Simulation summary

Crystal, Symmetry, System, Method, Result, experimental value
Be2(BO3)(OH), P21, -, HSE06 hybrid DFT, calculated lowest direct bandgap 8.08 eV, -
"GaAs with 42% GaP, doped with 10^19.6 cm⁻³ Zn, grown at 600 °C with anion share 0.7", -, -, VASP (PBEsol with hybrid band edges), log10 of the p-type carrier density in 1/cm³ 19.41; acceptor binding energy 0.0319 eV; compensating charge density (log10 of the value in cm⁻³) 18.74; supersaturation of the dopant 0.124 eV, -
Li2BaGeSe4, I-42m, start: r²SCAN, G₀W₀@r2SCAN, minimum direct band gap E_g (G0W0 on r2SCAN) 2.99 eV; G₀W₀/r²SCAN gap difference E_g(direct) − E_g(fundamental) 0.00 eV, band gap = 2.4 eV (tetragonal)
Be2InF7, P21, -, "r2SCAN+rVV10, averaged at 300 K", average hole effective mass 23.83 m0, -